We ran DFT (r2SCAN) on TaGaSrO5 in C2/c and found that its direction-averaged hole mass m_h (harmonic mean) is 2.567 m_0.

When K3Na2AuO2Te in P-4m2 (-1% biaxial strain in the (001) plane) is calculated with DFT (LDA), the direction-averaged hole mass m_h (harmonic mean) is 1.168 m_0, the strain energy E_s is 1.015 meV per atom and the average in-plane normal stress (+ tensile, − compressive) is -0.672 GPa.

When Cs3MnO4 in I-42m (on the lattice of Cs3ReO4) is calculated with hybrid DFT (HSE06) (remark: doubtful), the direction-averaged hole mass m_h (harmonic mean) is 5.995 m_0.

When C3HClTe3 in P21/c is calculated with r2SCAN+D3(BJ), the direction-averaged hole mass m_h (harmonic mean) is 1.254 m_0.

We ran EV93 on Ga2In3P2As3 in Cm and found that its direction-averaged hole mass m_h (harmonic mean) is 0.140 m_0.

When C6H6N2O4S in Cc (at 3 GPa) is calculated with r2SCAN+D3(BJ) (remark: doubtful), the direction-averaged hole mass m_h (harmonic mean) is 2.277 m_0.

We ran DFT-PBEsol on NiSrSO6 in P312 (ε_biax = +1% in the (0001) plane) and found that its direction-averaged hole mass m_h (harmonic mean) is 2.563 m_0, its strain energy E_s is 2.002 meV per atom and its average in-plane normal stress (+ tensile, − compressive) is 3.076 GPa.

When Rh2MnS4 in Fd-3m is calculated with vdW-DF2, the direction-averaged hole mass m_h (harmonic mean) is 1.291 m_0, the arithmetic mean of the Voigt and Reuss shear moduli is 36.90 GPa, the isotropic Young's modulus in the Voigt–Reuss–Hill (VRH) scheme is 95.81 GPa, the largest on-site spin moment is 3.898 μ_B and the ν_VRH is 0.298.

When C7H4BrNS in P2_1 (at a pressure of 4.5 GPa) is calculated with rVV10, the direction-averaged hole mass m_h (harmonic mean) is 1.847 m_0.

When Y2SnTe4 in P1 (P1 order) is calculated with DFT-PBEsol (remark: doubtful), the direction-averaged hole mass m_h (harmonic mean) is 0.662 m_0.

When ZnSb2O6 in C2/m is calculated with DFT (r2SCAN) (remark: doubtful), the direction-averaged hole mass m_h (harmonic mean) is 1.484 m_0.

We ran SCAN on InSeBr in P2_1/m and found that its direction-averaged hole mass m_h (harmonic mean) is 1.063 m_0.

When NbLi7O6 in R3 (ε_biax = +1% in the (11-20) plane) is calculated with DFT-PBEsol, the direction-averaged hole mass m_h (harmonic mean) is 1.222 m_0, the strain energy E_s is 0.795 meV per atom and the average in-plane normal stress (+ tensile, − compressive) is 1.800 GPa.

We ran MS2 on half-Heusler TiPtGe in F-43m (+2.4% biaxial strain in the (110) plane) and found that its direction-averaged hole mass m_h (harmonic mean) is 0.620 m_0, its strain energy E_s is 15.88 meV per atom and its average in-plane normal stress (+ tensile, − compressive) is 6.066 GPa.

We ran v2-sregTM on Rb3NaAu2Sb2 in Pm (remark: doubtful) and found that its direction-averaged hole mass m_h (harmonic mean) is 1.337 m_0.

We ran rVV10 on C6H18SSi2 in C2/c (at 4 GPa) (remark: doubtful) and found that its direction-averaged hole mass m_h (harmonic mean) is 3.277 m_0.

When Ga2Sc3N5 in C2/m (+2% biaxial strain in the (010) plane) is calculated with DFT (r2SCAN), the direction-averaged hole mass m_h (harmonic mean) is 0.474 m_0, the strain energy E_s is 10.17 meV per atom and the average in-plane normal stress (+ tensile, − compressive) is 7.389 GPa.

When Sr2TeSeV4O16 in C2/m (at a pressure of 1.5 GPa) is calculated with DFT (r2SCAN) (remark: doubtful), the direction-averaged hole mass m_h (harmonic mean) is 2.208 m_0.

We ran DFT (r2SCAN) on NbRb3Se2Te2 in Fmm2 and found that its direction-averaged hole mass m_h (harmonic mean) is 0.998 m_0.

When SrLi2Na2P2 in R-3m is calculated with DFT (r2SCAN) (remark: doubtful), the direction-averaged hole mass m_h (harmonic mean) is 0.490 m_0.

When wurtzite-derived Mg2PN3 (ε_biax = -2.4% in the (100) plane) is calculated with mBEEF, the direction-averaged hole mass m_h (harmonic mean) is 1.162 m_0.

When H5NCl2 in Imm2 ([010], [001] shear strain component = +3.6%) is calculated with HSE06+D3 (remark: doubtful), the direction-averaged hole mass m_h (harmonic mean) is 1.783 m_0.

We ran DFT (r2SCAN) on Al4Ga3InN8 in P3m1 (+0.75% axial strain in the [0001] direction) and found that its direction-averaged hole mass m_h (harmonic mean) is 0.805 m_0, its strain energy E_s is 0.724 meV per atom and its uniaxial normal stress (compression negative) is 2.647 GPa.

When SnRb2Se2O8 in R-3m is calculated with revTPSS, the direction-averaged hole mass m_h (harmonic mean) is 2.411 m_0.

When GaSeBr7 in Pc is calculated with rev-vdW-DF2 (remark: doubtful), the direction-averaged hole mass m_h (harmonic mean) is 2.770 m_0.

We ran LDA+U on cubic perovskite PbSnO3 in Pm-3m (remark: doubtful) and found that its direction-averaged hole mass m_h (harmonic mean) is 1.496 m_0.

When BaPdO3 in P63/mmc is calculated with DFT-PBEsol (remark: doubtful), the direction-averaged hole mass m_h (harmonic mean) is 2.700 m_0.

When TiZr3Sr4O12 in P4/mmm (at a pressure of 2 GPa) is calculated with TPSS (remark: doubtful), the direction-averaged hole mass m_h (harmonic mean) is 1.422 m_0.

When TaScO4 in P1 is calculated with DFT-PBEsol, the direction-averaged hole mass m_h (harmonic mean) is 2.342 m_0 and the energy relative to the P2/c ordering is 38.54 meV per atom.

When Pb2BaTe3 in P-3m1 (+1% biaxial strain in (0001), no Poisson relaxation) is calculated with DFT (r2SCAN), the direction-averaged hole mass m_h (harmonic mean) is 0.356 m_0, the median photon energy of the optical transitions is 3.175 eV, the strain energy E_s is 1.712 meV per atom and the average in-plane normal stress (+ tensile, − compressive) is 0.788 GPa.

We ran rev-vdW-DF2 on SnHgSeTe in P6_3mc (remark: doubtful: the gap is so narrow that the bands may be inverted) and found that its direction-averaged hole mass m_h (harmonic mean) is 0.316 m_0.

We ran r2SCAN+rVV10 on GaNCl in C2/m (remark: doubtful) and found that its direction-averaged hole mass m_h (harmonic mean) is 1.090 m_0.